Calculated properties

| formula | system | method | remark | result |
|---|---|---|---|---|
| reaction SiH₂(SiH₃)-SiH₃ + NH₃ (Si-Si cleavage, aqueous, Si cluster model) | direct reaction in 1 M etchant without forming an adduct, 3 extra explicit solvent waters | DLPNO-CCSD(T)/CBS//B3LYP-D4 plus ωB97M-V/SMD solvation | this method missed its lab check | Gibbs free energy of association of the separated reactants into the reactant complex at 25 °C 34.4 kJ mol⁻¹; G_rel of the first TS (Si-N forming, Si-Si breaking) at 25 °C, referenced to the free reactants 154.0 kJ mol⁻¹; intermediate free energy referenced to the free reactants (bond broken, entering group bonded to the centre, 25 °C) 150.5 kJ mol⁻¹; free energy at 25 °C of the second activated complex (2 hydrogen transfers) relative to the sum of the individual reactant free energies 164.0 kJ mol⁻¹; G(product complex) − G(separated reactants) at 25 °C -16.3 kJ mol⁻¹ |
| reaction of H₂O₂ with Zr(OH)₃–OZr(OH)₃ (model compound for ZrO₂) in water that cleaves the Zr–O linkage but not the reagent's O–O bond | 3 extra explicit H2O, [etchant] = 1 M, incoming ligand coordinates to the metal first | ωB97M-V/SMD//B3LYP-D4 | this method missed its lab check; includes the metal's uptake of water; the metal may hold too few waters; forms with a further bridge, which can be much lower, were left out | Gibbs free energy of association of the separated reactants into the reactant complex at 25 °C -41.4 kJ mol⁻¹; free energy of the Zr–O bond-forming transition state TS1 relative to the isolated reactants at 25 °C -31.4 kJ mol⁻¹; Gibbs energy change at 25 °C from the separated reactants to the first intermediate (bond uncleaved, metal bearing a new group other than water) -54.2 kJ mol⁻¹; TS2 free energy referenced to the free reactants (H-transfer step, T = 25 °C) -52.7 kJ mol⁻¹; relative Gibbs energy ΔG of INT2 (bond uncleaved, incoming non-water group bound to the metal, 25 °C, separated reactants as zero) -75.1 kJ mol⁻¹; Gibbs energy ΔG at 25 °C of the third TS referenced to the separated reactants (Zr–O bond formation accompanied by 3 hydrogen transfers) -44.5 kJ mol⁻¹ |